Simulation summary

[DFT (PBE)] sinoite (disilicon dinitride oxide), (110) facet, d_slab = 18.8 Å: IP = 6.85 eV
[RPBE] ordered In0.2Ga0.8Sb in R3m, (11-20) facet, d_slab = 8.8 Å: IP = 4.34 eV
[DFT (PBE)] InScY2N4 in Cm, (010) facet, d_slab = 6.8 Å: IP = 3.77 eV
[DFT-LDA] ordered Hf0.5Ti0.5O2 in Pc, (010) facet, d_slab = 14.7 Å: IP = 7.64 eV
[DFT (PBEsol)] magnesium metasilicate in C2/m, (100) facet, d_slab = 15.5 Å: IP = 6.55 eV
[DFT (PBE)] HgCdSSe in R3m, (11-20) facet, d_slab = 6.5 Å: IP = 5.61 eV
[PBEsol+D3] AlGaO3 in R3c, (11-20) facet, d_slab = 4.9 Å: IP = 6.80 eV
[HSE06@PBE] stishovite (SiO2) in P42/mnm, (100) surface, 8.4 Å film: IP = 10.05 eV [measured: SiO2 (amorphous): ionisation energy 9.4 eV]
[r2SCAN meta-GGA] cubic indium(III) phosphide in F-43m, (110) facet, d_slab = 12.5 Å: IP = 5.42 eV [measured: ionisation energy 5.77 eV (single crystal, (110) face, 1x1 surface)]
[HSE06@PBE] ordered AlSe0.5S0.5 in R3m, two-dimensional structure, thickness of 3 layers (remark: doubtful): IP = 6.05 eV
[HSE06@PBE] zinc-blende Si0.5Ge0.5, (110) facet, H-capped slab of thickness 5.9 Å: IP = 5.07 eV
[PBE+D3(BJ)] ordered W0.5Mo0.5S2 in Pmmn, two-dimensional structure, thickness of 2 layers: IP = 5.34 eV
[DFT-LDA] ordered PtS0.25Se1.75 in Pm, two-dimensional structure, number of layers: 1 (remark: doubtful): IP = 5.97 eV
[DFT-LDA] zinc-blende indium(III) antimonide in F-43m, (110) facet, d_slab = 6.8 Å: IP = 4.77 eV [measured: ionisation energy 4.77 eV (single crystal, (110) face, photoelectric threshold)]
[HSE06@PBE] Al3Ga2P4As in Cm, (010) facet, d_slab = 3.9 Å: IP = 6.23 eV
[PBE+rVV10L] BiSbTe3 in R3m, two-dimensional structure, thickness of 3 layers (remark: doubtful): IP = 4.82 eV
[DFT (PBEsol)] InScO3 in R3c, (11-20) facet, d_slab = 10.8 Å: IP = 6.63 eV
[HSE06 hybrid DFT] cubic indium(III) nitride, (110) facet, d_slab = 10.6 Å: IP = 5.83 eV
[HSE06 hybrid DFT] TiSiC2 in R3m, (11-20) facet, d_slab = 9.5 Å: IP = 4.68 eV
[rev-vdW-DF2] CaRb2H4, (001)-oriented slab, t ≈ 15 Å, outermost H atoms replaced with Br: IP = 6.01 eV
[HSE06 hybrid DFT] GeBi2Te4 in R-3m, two-dimensional structure, thickness of 2 layers: IP = 5.24 eV
[DFT (PBE)] GaIn2Se3, two-dimensional structure: IP = 5.89 eV
[DFT (PBE)] Pb5S3Te2 in R-3m, (11-20) surface, 8.6 Å film: IP = 4.58 eV
[DFT (PBEsol)] SnGe2C3 in Imm2, (010) facet, H-capped slab of thickness 20.0 Å: IP = 4.22 eV